First-principles data

- FeMnTe2 (Pmma): r2SCAN+rVV10 ΔE_f -0.22 eV/atom
- YMg3N3 (Pnma): r2SCAN meta-GGA ΔE_f -1.04 eV/atom
- STe2Y2 (R-3m): r2SCAN+rVV10 ΔE_f -1.79 eV/atom
- CaAgAs (Pnma): r2SCAN+rVV10 ΔE_f -0.89 eV/atom
- Ag2HgMoS4 (I-42m): r2SCAN meta-GGA ΔE_f -0.27 eV/atom
- Cu5Te2F (P1): r2SCAN+rVV10 ΔE_f -0.35 eV/atom
- Cu2Fe5Ni2O12 (C2/m): r2SCAN meta-GGA ΔE_f -1.28 eV/atom
- Al4Fe2Te12Zn3 (Cm): r2SCAN+rVV10 ΔE_f -0.37 eV/atom
- Se5SnZn3 (P63/mmc): r2SCAN+rVV10 ΔE_f -0.54 eV/atom
- FeLa2Te4 (P-1): r2SCAN+rVV10 ΔE_f -1.31 eV/atom
- AsO3Ti (P21/c): r2SCAN+U+rVV10 ΔE_f -2.35 eV/atom
- CdMgO3Zn (P21/m): r2SCAN meta-GGA ΔE_f -1.86 eV/atom